At the MACE-MPA-0 (machine-learned potential) level, trigonal Sc6O (space group P-31m) (at 0.5 GPa) shows a volume of 20.5 Å³ per atom.

At the DD-RSH-CAM level, stannite Cu2ZnSiTe4 (at 3 GPa) shows a computed energy band gap of 1.28 eV. In the lab, Cu2ZnSiTe4 (tetragonal, I-42m) at ambient pressure shows a band gap of 1.47 eV.

At the HSE06 level, Mg3ZnO4 (space group C2/m) (+0.8% biaxial strain in the (010) plane) shows a computed energy band gap of 5.04 eV.

At the HSE06 level, trigonal RbCsCd2As2 (space group P-3m1) (on the lattice of RbCsZn2As2) shows a softest optical mode frequency at q = 0 (negative if unstable) of 16.54 cm^-1.

At the HSE06 level, rhombohedral La2RuLi3 (space group R-3m) shows a computed energy band gap of 0.00 eV.

According to rSCAN, chalcopyrite ZnSnP2 (space group I-42d) (-0.8% uniaxial strain along [001]) has a computed minimum direct band gap of 1.226 eV. Experiment gives ZnSnP2 (chalcopyrite, I-42d) a band gap of 1.45 eV (300 K, direct, undoped).

According to HSE06, B1 MgTe (+1.5% biaxial strain in the (001) plane, other dimensions held) has a computed minimum direct band gap of 2.789 eV. When unstrained MgTe (zincblende, F-43m) is measured, the band gap is 3.4 eV (direct, low temperature).

According to OFR2, cubic LaWF6 (space group Fm-3m) (on the lattice of ScWF6) has a DOS within ~0.2 eV of EF of 1.376 states/eV per atom.

According to AM05, orthorhombic Ir2NiCoAl4 (space group Cmmm) has a ΔEf of -0.78 eV/atom.

According to PBEsol, trigonal CsRb2ScP2O8 (space group P-3m1) has a bulk modulus K of 67 GPa.

At the WC level, tetragonal VRh2Ni (space group P4/mmm) (on the lattice of TiRh2Ni) shows a net spin moment of 0.00 μ_B/atom.

At the HSE06 level, monoclinic Ca4TaSbN6 (space group C2) shows a highest Γ-point phonon frequency of the simulation cell of 785.4 cm^-1 and a mixing energy relative to Ca2TaN3 and Ca2SbN3 in the C2/c structure of 31.57 meV atom⁻¹.

At the r2SCAN level, Al4P2AsSb (space group Amm2) (+1.5% biaxial strain in the (001) plane, other dimensions held) shows an avg. NN distance rNN of 2.454 Å, a minimum distance from P to its nearest neighbors of 2.402 Å and a longest P bond length in the first coordination shell of 2.472 Å.

According to HSEsol, rhombohedral Hf2Nb3Pt (space group R-3m) has a computed energy band gap of 0.00 eV.

According to HISS, hexagonal CuZn2Al6 (space group P-62m) (remark: without LO-TO splitting) has a highest Γ-point phonon frequency of 301 cm^-1.

At the HSE06 level, CaSr2Sb2 (space group P-3m1) shows a ΔEf of -1.11 eV/atom.